Simulation summary

## (2×1)-reconstructed Si₀.₅Ge₀.₅(100) surface with each dimer atom terminated by one chlorine atom, etch step H(g) → H (on the site's neighbour Si), with the surface's Si-Si parted (the first reaction of H• near the Ge-Si back bond of (*Ge)(*Si)(*SiCl)GeCl), near the site: one Si that starts bonded to Si at 2.35, Si at 2.37, Si at 2.38 and Ge at 2.41 Å, 1.22 nm² cell
HSE06-D3(BJ)//r²SCAN+rVV10 results
remark: not checked against measurements; one random arrangement of the alloy
adsorption energy before reaction (negative if bound): -0.03 eV
reaction energy (from the separated reactants to the product): -0.96 eV

## 2×1-reconstructed Ge(001), otherwise Cl-terminated, reaction SnCl4(g) → SnCl3* + Cl* (dissociative adsorption) at the two atoms of one dimer (bare Ge and bare Ge), 2.56 nm² supercell
HSE06-D3(BJ)//r²SCAN+rVV10 results
remark: not checked against measurements
adsorption energy before reaction (negative if bound): -0.87 eV
reaction energy (from the separated reactants to the product): -2.07 eV

## alpha-cristobalite SiO₂ (101) surface, single silanol coverage 4.9 /nm², reaction O-H* + FeCp2 → O-Fe(C5H5)* + CpH (first ligand exchange), 1.63 nm² supercell
r²SCAN+rVV10 results
remark: not checked against measurements
adsorption energy before reaction (negative if bound): -0.74 eV
reaction energy (from the separated reactants to the separated products): 1.26 eV
reaction energy (from the separated reactants to the separated products, at the best site found): 1.11 eV

## GaAs(110) clean surface, reaction AsH3(g) → AsH2* + H* (dissociative adsorption; AsH2 goes to the Ga atom and H to the Bi atom) at two bonded surface atoms (bare Ga and bare Bi), 1.35 nm² supercell
rev-vdW-DF2//r²SCAN+rVV10 results
remark: not checked against measurements
adsorption energy before reaction (negative if bound): -0.48 eV
reaction energy (from the separated reactants to the product): 0.01 eV

## hydroxylated monoclinic HfO2(-111), with 2.3 terminal OH, 2.3 bridging OH and 2.3 H2O per nm², reaction O-H* + GaMe3 → O-GaMe2* + CH4 (first ligand exchange), 1.31 nm² cell
RPBE//r²SCAN+rVV10 results
remark: not checked against measurements; other bonds change too
adsorption energy before reaction (negative if bound): 0.31 eV

## Si(100)-(2×1), with one Cl on each dimer atom, etch step ClF3(g) → ClF (near the surface, with no covalent bond to it) + F (held as an anion, near the surface but with no covalent bond to it) + F (on the site's own Si), with the surface's Si-Si parted (the first reaction of ClF3 near the Si-Si dimer bond of (*Si)2(*SiCl)SiCl), 1.18 nm² cell
rev-vdW-DF2//r²SCAN+rVV10 results
remark: not checked against measurements
adsorption energy before reaction (negative if bound): -0.31 eV

## hydroxylated monoclinic ZrO₂(001) (7.5 nm⁻² bridging OH), etch step *Zr + *OH + HI(g) → *Zr-I + H2O(g) (HI turning OH into H2O), cell area 1.07 nm²
r²SCAN+rVV10 results
remark: not checked against measurements
adsorption energy before reaction (negative if bound): -0.46 eV
reaction energy (from the separated reactants to the separated products): 0.21 eV
reaction energy (from the separated reactants to the adsorbed products, before desorption): -1.03 eV
desorption energy of the gaseous product: 1.24 eV

## bare gold (111) facet, etch step SF6(g) → F (on 2 Au) + SF5 (on 2 Au), where the SF5 is held only through its F, with no bond from its S to the surface (SF6 breaking its S-F bond), 1.16 nm² supercell
r²SCAN+rVV10 results
remark: not checked against measurements
adsorption energy before reaction (negative if bound): -0.29 eV
reaction energy (from the separated reactants to the product): 0.15 eV

## (0001) face of beta-Si₃N₄ bearing 6.0 fluorine atoms and 6.0 NH per square nanometer, ligand transfer F* + Si(CH3)3(NMe2) → NMe2* + SiF(CH3)3, which hands NMe2 to a top Si atom (originally bonded to 3 N and 1 F), 1.50 nm² supercell
HSE06-D3(BJ)//r²SCAN+rVV10 results
remark: not checked against measurements
adsorption energy before reaction (negative if bound): -0.57 eV
reaction energy (from the separated reactants to the separated products): -0.17 eV
reaction energy (from the separated reactants to the adsorbed products, before desorption): -0.69 eV
desorption energy of the gaseous product: 0.52 eV

## clean (111)B surface of GaAs with 2×2 reconstruction, reaction CBr4(g) → CBr3* + Br* (dissociative adsorption) at two atoms of one trimer (bare As and bare As), 1.66 nm² supercell
HSE06-D3(BJ)//r²SCAN+rVV10 results
remark: not checked against measurements
adsorption energy before reaction (negative if bound): -0.75 eV
reaction energy (from the separated reactants to the product): -1.29 eV

## pristine InAs(110) surface, etch step *InBr + Br2(g) → *InBr-Br + Br (on 1 As), where Br is shared with In (Br2 splitting its Br-Br bond; once the site has reacted with 1 Br2), 1.57 nm² supercell
r²SCAN+rVV10 results
remark: not checked against measurements
adsorption energy before reaction (negative if bound): -1.04 eV

## β-Ga₂O₃(010) slab with a fluorinated surface holding 11.6 F per nm², ligand transfer F* + B(NMe2)3 → NMe2* + BF(NMe2)2, which hands NMe2 to a top Ga atom (originally bonded to 3 F and 2 O), 1.37 nm² supercell
RPBE//r²SCAN+rVV10 results
remark: not checked against measurements; the surface is metastable, as it has a lower form
adsorption energy before reaction (negative if bound): 0.66 eV
reaction energy (from the separated reactants to the separated products): -0.81 eV
reaction energy (from the separated reactants to the adsorbed products, before desorption): -0.10 eV
desorption energy of the gaseous product: -0.71 eV

## otherwise adsorbate-free AlSb(110) surface, reaction PH3(g) + CH3* → PH2* + CH4(g) (exchange with a surface group; the molecule's H atom bonds to the surface group's C atom, and the rest of the molecule stays on the surface) at a surface Al atom, with an H-terminated Sb neighbour, 1.61 nm² supercell
r²SCAN+rVV10 results
remark: not checked against measurements
adsorption energy before reaction (negative if bound): -1.08 eV
reaction energy (from the separated reactants to the separated products): -0.37 eV
reaction energy (from the separated reactants to the adsorbed products, before desorption): -0.60 eV
desorption energy of the gaseous product: 0.23 eV

## hydroxylated (111) surface of bixbyite-type In₂O₃, bearing 3.4 bridging OH groups per square nanometre, reaction O-Sn(iPr)(NMe2)2* + H2O → O-Sn(iPr)(NMe2)(OH)* + HNMe2 (co-reactant's ligand exchange; following O-H* + Sn(iPr)(NMe2)3 → O-Sn(iPr)(NMe2)2* + HNMe2; the grafted Sn is bonded to one O of the surface), 1.78 nm² supercell
RPBE//r²SCAN+rVV10 results
remark: not checked against measurements
adsorption energy before reaction (negative if bound): -0.13 eV
reaction energy (from the separated reactants to the separated products): -0.36 eV
reaction energy (from the separated reactants to the separated products, at the best site found): -0.82 eV
reaction energy (from the separated reactants to the adsorbed products, before desorption): -0.39 eV
desorption energy of the gaseous product: 0.03 eV

## bare amorphous InGaZnO4, reaction Si2Cl6 → SiCl3* + SiCl3* (dissociative adsorption; SiCl3 = trichlorosilyl), 1.16 nm² cell
RPBE//r²SCAN+rVV10 results
remark: not checked against measurements; one patch of a glass that a learned potential made
adsorption energy before reaction (negative if bound): 0.18 eV
reaction energy (from the separated reactants to the product): -1.15 eV
reaction energy (from the separated reactants to the product, at the best site found): -1.11 eV

## bare α-Al2O3(0001), reaction Zr(NMe2)4 → Zr(NMe2)3* + NMe2* (dissociative adsorption), cell area 1.37 nm²
HSE06-D3(BJ)//r²SCAN+rVV10 results
remark: not checked against measurements
adsorption energy before reaction (negative if bound): -6.66 eV
reaction energy (from the separated reactants to the product, at the best site found): -6.51 eV